Simulation summary

Task: estimate the PBEsol result for the Ta-V-W compound Ta3VW4 (P4/mmm, #123).
Answer: lowest optical phonon at the zone centre (negative if imaginary) 49.30 cm⁻¹, resistivity from phonons at 300 K (in the basal plane) 6.370 μΩ cm, resistivity from phonons at 300 K (along c) 8.045 μΩ cm, electron-phonon coupling constant λ 0.442 and electrons' mean free path at 300 K 11.23 nm

Q: What does PET-OMat-S (machine-learned potential) give for CsNaCdTe2 (cesium sodium cadmium telluride) (I-4m2, #119)?
A: The volume is 38.0 Å³/atom.

Q: What does PET-MAD-S 1.6+D3(BJ) (machine-learned potential) give for zircon-type ZrSiO4?
A: The mean lattice thermal conductivity at 300 K is 24.65 W/(m K), the lattice thermal conductivity across the c axis at 300 K is 22.29 W/(m K), the lattice thermal conductivity along the c axis at 300 K is 29.38 W/(m K) and the mean lattice thermal conductivity at 300 K with a single isotope of each element is 25.27 W/(m K).
Experiment gives it a thermal conductivity of 5.02 W/(m K) (zircon, ceramic, 298 K), a thermal conductivity of 0.0401 W/(cm K) (zircon, single crystal, in the basal plane, 318.7 K, natural crystal with some impurity) and a thermal conductivity of 4.05 W/(m K) (zircon, single crystal, along c, 311 K, natural mineral, high vacuum apparatus).

Task: estimate the r²SCAN-L result for ordered ZrS1.5Te0.5 (P3m1, #156).
Answer: density of states within about 0.2 eV of the Fermi level 0.223 states/eV per atom

Task: estimate the PBEsol result for Ti4Zn (I4/mmm).
Answer: lowest optical phonon at the zone centre (negative if imaginary) 111.7 cm⁻¹, resistivity from phonons at 300 K (in the basal plane) 48.62 μΩ cm, resistivity from phonons at 300 K (along c) 92.32 μΩ cm, electron-phonon coupling constant λ 0.830 and electrons' mean free path at 300 K 2.137 nm

Q: What does r²SCAN+D3(BJ) give for LiHgBr3 (lithium mercury bromide) (C2/m, #12) (+1% biaxial strain parallel to (001))?
A: The energy relative to the unstrained cell is 0.461 meV/atom and the mean in-plane stress, positive in tension is 0.257 GPa.

Q: What does rVV10 give for ZnN2F2 (C2/m) (at 0.5 GPa) (remark: doubtful: the cell may not be fully relaxed; without LO-TO splitting)?
A: The highest zone-center phonon is 2316 cm-1.

Task: estimate the PBEsol result for CsCu3Se2 (P-3m1).
Answer: elastic Debye temperature 154.8 K

Q: What does HSE06 give for the Sc-Hf-Ni compound ScHfNi (P4/nmm, #129)?
A: The formation energy is -0.29 eV/atom.

Task: estimate the r²SCAN result for AlCdInO4 (aluminum cadmium indium oxide) (R3m, #160).
Answer: hole mass (harmonic mean over directions) 2.714 m_e

Q: What does PBEsol give for AlGaMgS2SeTe (P1, #1)?
A: The mean electronic relative permittivity is 6.253 and the long-wavelength refractive index (mean over directions) is 2.501.

Q: What does PET-OMat-S (machine-learned potential) give for Hf4Nb4AlIn (Cmmm)?
A: The bulk modulus is 121 GPa.

Task: estimate the PBEsol result for Pb2ZnSnS4 (Pmm2) (remark: without LO-TO splitting).
Answer: highest zone-center phonon 248 cm-1

Q: What does WC give for CGa2S (I-42d, #122)?
A: The volume is 16.1 Å³/atom.

Task: estimate the r²SCAN+rVV10 result for Sr2Mg4Bi3Sb (strontium magnesium bismuth antimonide) (Amm2, #38) (remark: doubtful: it includes the strain energy of another functional's geometry).
Answer: formation energy -0.69 eV/atom

Task: estimate the PBEsol result for the Ir-Pd-Al compound Ir2PdAl3 (P4/mmm, #123) (keeping the Ir2PdGa3 lattice).
Answer: resistivity times mean free path, ρλ (along c) 12.38 10⁻¹⁶ Ω m²